{"formula": "Sc₄FeBi", "sg": "No. 15", "xc": "r²SCAN", "elastic constant (C44) [GPa]": 33.8, "elastic constant (C55) [GPa]": 28.3, "elastic constant (C66) [GPa]": 3.4, "elastic constant (C15) [GPa]": 17.7, "elastic constant (C25) [GPa]": -1.8, "elastic constant (C35) [GPa]": -9.2}
{"formula": "YPTeSe₃", "sg": "No. 2", "xc": "r²SCAN+rVV10", "elastic constant (C45) [GPa]": 0.6, "elastic constant (C46) [GPa]": -2.9, "elastic constant (C56) [GPa]": 1.3}
{"formula": "CsPr(SO4)2", "sg": "Pnna", "xc": "r²SCAN", "elastic constant (C44) [GPa]": 15.6, "elastic constant (C55) [GPa]": 29.8, "elastic constant (C66) [GPa]": 15.3}
{"formula": "ScPd₂Au", "sg": "No. 59", "xc": "r²SCAN", "elastic constant (C11) [GPa]": 242, "elastic constant (C12) [GPa]": 101, "elastic constant (C13) [GPa]": 115, "elastic constant (C22) [GPa]": 240, "elastic constant (C23) [GPa]": 117, "elastic constant (C33) [GPa]": 221}
{"formula": "Fe₂As", "sg": "No. 129", "xc": "r²SCAN", "elastic constant (C11) [GPa]": 146, "elastic constant (C12) [GPa]": 73.0, "elastic constant (C13) [GPa]": 84.5, "elastic constant (C33) [GPa]": 195, "elastic constant (C44) [GPa]": 22.4, "elastic constant (C66) [GPa]": 51.6}
{"formula": "AgBi₅Nb₄O₁₈", "sg": "No. 8", "xc": "r²SCAN", "elastic constant (C44) [GPa]": 47.3, "elastic constant (C55) [GPa]": 39.7, "elastic constant (C66) [GPa]": 61.4, "elastic constant (C15) [GPa]": 14.6, "elastic constant (C25) [GPa]": 7.3, "elastic constant (C35) [GPa]": 5.8}
{"formula": "Ca₂YZn₉", "sg": "No. 166", "xc": "r²SCAN", "elastic constant (C11) [GPa]": 119, "elastic constant (C12) [GPa]": 47.2, "elastic constant (C13) [GPa]": 41.7, "elastic constant (C33) [GPa]": 133, "elastic constant (C44) [GPa]": 42.7, "elastic constant (C14) [GPa]": 0.7}
{"formula": "HfZnAl", "sg": "No. 74", "xc": "r²SCAN", "elastic constant (C44) [GPa]": 84.7, "elastic constant (C55) [GPa]": 91.3, "elastic constant (C66) [GPa]": 99.4}